Q: What does rev-vdW-DF2 give for RuF₅ adsorbed on Ru(0001) already carrying 7.9 NH adsorbates per square nanometre (1.02 nm² of surface per periodic cell) (remark: the layer rearranges into a higher form than its reference, and a lower one may exist)?
A: The shortest bond from adsorbate Ru to surface Ru is 2.54 Å, the shortest bond from adsorbate F to surface Ru is 2.17 Å and the longest Ru-F bond length within the adsorbate is 2.07 Å.